| Compound | System | Theory | Remark | BE(Al 2p3/2) relative to E_vac of the surface prior to adsorption (single-line experimental calibration) [eV] |
|---|---|---|---|---|
| bare, unpassivated (0001) surface of the α polymorph of Al2O3 | surface Al atom (bonded to 5 O; 1.5 Å below the adsorbate-free surface's top heavy atom) beside intact adsorbed SiHCl3, adsorbate coverage of 0.73 per nm² | PBEsol ΔSCF on r²SCAN+rVV10 geometries | its lab check passed, but had no case like this; its calibration, in a metal, may not carry over; at best metastable, as a reacted form is lower; a bond of the surface opens | 78.71 |